Computed values

With r2SCAN+rVV10, we obtain for Rb<sub>3</sub>SbSe<sub>3</sub> (space group P2<sub>1</sub>3) a mean Bader effective charge Q<sub>B</sub> of Rb of 0.80 e, a mean Bader effective charge Q<sub>B</sub> of Sb of 0.80 e and a mean Bader effective charge Q<sub>B</sub> of Se of -1.06 e. With r2SCAN, we obtain for LaMgPt (space group P-62m) a mean Bader effective charge Q<sub>B</sub> of La of 1.38 e, a mean Bader effective charge Q<sub>B</sub> of Mg of 1.36 e and a mean Bader effective charge Q<sub>B</sub> of Pt of -2.74 e. Calculations on Fe3Pd12Pt (space group P4/mmm) with r2SCAN yield a mean Bader effective charge Q<sub>B</sub> of Fe of 0.85 e, a mean Bader effective charge Q<sub>B</sub> of Pd of -0.19 e and a mean Bader effective charge Q<sub>B</sub> of Pt of -0.27 e. Calculations on Co2Rh5Pt2 (space group C2/m) with r2SCAN yield a mean Bader effective charge Q<sub>B</sub> of Co of 0.56 e, a mean Bader effective charge Q<sub>B</sub> of Rh of -0.04 e and a mean Bader effective charge Q<sub>B</sub> of Pt of -0.47 e. Calculations on RbKPbF<sub>6</sub> (space group P-31c) with r2SCAN yield a mean Bader effective charge Q<sub>B</sub> of Rb of 0.93 e, a mean Bader effective charge Q<sub>B</sub> of K of 0.91 e, a mean Bader effective charge Q<sub>B</sub> of Pb of 2.49 e and a mean Bader effective charge Q<sub>B</sub> of F of -0.72 e. With r2SCAN+rVV10, we obtain for boyleite (ZnSO<sub>4</sub>·4H<sub>2</sub>O) a mean Bader effective charge Q<sub>B</sub> of Zn of 1.47 e, a mean Bader effective charge Q<sub>B</sub> of H of 0.64 e, a mean Bader effective charge Q<sub>B</sub> of S of 4.07 e and a mean Bader effective charge Q<sub>B</sub> of O of -1.33 e. Calculations on Tm<sub>2</sub>Os<sub>3</sub>Ga<sub>10</sub> (space group P4/mbm) with r2SCAN yield a mean Bader effective charge Q<sub>B</sub> of Tm of 1.58 e, a mean Bader effective charge Q<sub>B</sub> of Os of -1.26 e and a mean Bader effective charge Q<sub>B</sub> of Ga of 0.06 e. Calculations on Ce<sub>3</sub>Pt<sub>3</sub>Bi<sub>4</sub> (space group I-43d) with r2SCAN+rVV10 yield a mean Bader effective charge Q<sub>B</sub> of Ce of 1.55 e, a mean Bader effective charge Q<sub>B</sub> of Pt of -1.28 e and a mean Bader effective charge Q<sub>B</sub> of Bi of -0.20 e. With r2SCAN, we obtain for Hf<sub>3</sub>IrN (space group Cmcm) a mean Bader effective charge Q<sub>B</sub> of Hf of 1.54 e, a mean Bader effective charge Q<sub>B</sub> of Ir of -2.64 e and a mean Bader effective charge Q<sub>B</sub> of N of -1.98 e. Calculations on YMoRu (space group Imma) with r2SCAN yield a mean Bader effective charge Q<sub>B</sub> of Y of 1.56 e, a mean Bader effective charge Q<sub>B</sub> of Mo of -0.24 e and a mean Bader effective charge Q<sub>B</sub> of Ru of -1.32 e. With r2SCAN, we obtain for MoMn<sub>4</sub>Ir (space group F-43m) a mean Bader effective charge Q<sub>B</sub> of Mo of 0.53 e, a mean Bader effective charge Q<sub>B</sub> of Mn of 0.16 e and a mean Bader effective charge Q<sub>B</sub> of Ir of -1.18 e. With r2SCAN+rVV10, we obtain for C<sub>16</sub>H<sub>12</sub>N<sub>2</sub>O (space group P2<sub>1</sub>) a mean Bader effective charge Q<sub>B</sub> of C of 0.12 e, a mean Bader effective charge Q<sub>B</sub> of H of 0.06 e, a mean Bader effective charge Q<sub>B</sub> of O of -1.19 e and a mean Bader effective charge Q<sub>B</sub> of N of -0.74 e. Calculations on LiRu<sub>2</sub>(P<sub>2</sub>O<sub>7</sub>)<sub>2</sub> (space group P-1) with r2SCAN yield a mean Bader effective charge Q<sub>B</sub> of Li of 0.94 e, a mean Bader effective charge Q<sub>B</sub> of Ru of 1.89 e, a mean Bader effective charge Q<sub>B</sub> of P of 3.88 e and a mean Bader effective charge Q<sub>B</sub> of O of -1.45 e. Calculations on V<sub>3</sub>As<sub>2</sub>O<sub>9</sub> (space group P4bm) with r2SCAN+U+rVV10 yield a mean Bader effective charge Q<sub>B</sub> of V of 2.14 e, a mean Bader effective charge Q<sub>B</sub> of As of 1.86 e and a mean Bader effective charge Q<sub>B</sub> of O of -1.13 e. Calculations on CsKSiSe<sub>3</sub> (space group C2/m) with r2SCAN+rVV10 yield a mean Bader effective charge Q<sub>B</sub> of Cs of 0.80 e, a mean Bader effective charge Q<sub>B</sub> of K of 0.83 e, a mean Bader effective charge Q<sub>B</sub> of Si of 2.22 e and a mean Bader effective charge Q<sub>B</sub> of Se of -1.28 e. With r2SCAN, we obtain for Nd<sub>3</sub>CoGaSe<sub>7</sub> (space group P6<sub>3</sub>) a mean Bader effective charge Q<sub>B</sub> of Nd of 1.91 e, a mean Bader effective charge Q<sub>B</sub> of Co of 0.83 e, a mean Bader effective charge Q<sub>B</sub> of Ga of 1.09 e and a mean Bader effective charge Q<sub>B</sub> of Se of -1.09 e.